DFT results

Al3AsIn3P5 [P1, triclinic], substitutional Si impurity at the In site (SiIn) (site 2 of 3), 1/6 substitution by GGA-PBEsol -> calculated gap between the highest occupied and lowest unoccupied levels 0.000 eV
AlIrMgRh [F-43m, cubic], neutral antisite Al on the Rh sublattice (AlRh), simulation box of 32 atoms by LDA -> D(E) averaged from about 0.4 eV below to about 0.4 eV above EF 0.240 states/eV per atom
CuSnZr [P31m, trigonal] by r2SCAN+SOC -> D(E) averaged from about 0.4 eV below to about 0.4 eV above EF 0.428 states/eV per atom
B-O5V2 [C2/c, monoclinic], substitutional Hf impurity at the vanadium site (Hf_V), dopant: Hf, 25% by GW (G₀W₀@r2SCAN) (remark: doubtful) -> calculated largest gap near EF 1.591 eV [lab value: O5V2 (phase not stated): optical gap 2.2 eV (undoped)]
Br4CaLi2 [C2/m, monoclinic], (110) surface plane, 8.1 Å thick layer by HISS -> electron affinity χ 2.14 eV
NiAs-type AlAs [P63/mmc], Cu substituting for Al, 16.7% Cu by LDA -> D(E) averaged from about 0.4 eV below to about 0.4 eV above EF 0.380 states/eV per atom
Nb5Mn4Ru [P4/mmm] by HSE06 -> D(E) averaged from about 0.2 eV below to about 0.2 eV above EF 0.334 states/eV per atom
MoN2Na4O2 [P-1, triclinic], substitutional F impurity at the O site (FO) (4-fold site), 1/8 substitution by PBEsol+DMFT -> highest long-lived on-site d-electron moment in the paramagnetic (PM) phase 0.752 Bohr magnetons, maximum short-time (τ = 0) d-shell moment 1.726 Bohr magnetons
TiTaIr2 [P4/mmm], (110) surface, 4.1 Å film by HISS -> calculated bandgap energy 0.00 eV
AsLa2Te [R3m, rhombohedral], substitutional P impurity at the Te site (PTe), 1/13 substitution by GGA-PBEsol -> D(E) averaged from about 0.4 eV below to about 0.4 eV above EF 0.513 states/eV per atom
AuNi2Zn [I-4m2, tetragonal], (100) surface plane, 7.5 Å thick layer by GGA-PBEsol -> average nearest-neighbor distance ⟨dNN⟩ 2.513 Å, z_max − z_min of the slab's atomic positions 5.762 Å, shortest interatomic contact 2.464 Å
NbNiSn [F-43m, cubic], (110) surface plane, 6.3 Å thick layer by HSE06 -> D(E) averaged from about 0.2 eV below to about 0.2 eV above EF 0.475 states/eV per atom
La2CuO4 [Cmce] by r2SCAN+rVV10 -> D(E) averaged from about 0.4 eV below to about 0.4 eV above EF 0.139 states/eV per atom
CSc2 [P-3m1, trigonal], (11-20) surface plane, 11.5 Å thick layer by MACE-MPA-0 (machine-learned potential) -> γ_surf 1.52 J/m^2
AgCs2F6Sc [Fm-3m, cubic], (110) surface plane, 6.3 Å thick layer by GGA-PBEsol -> γ_surf 0.30 J/m^2
Al3GaInSb5 [R3m, rhombohedral], (11-20) surface plane, 4.4 Å thick layer by r²SCAN -> calculated minimum direct band gap 1.752 eV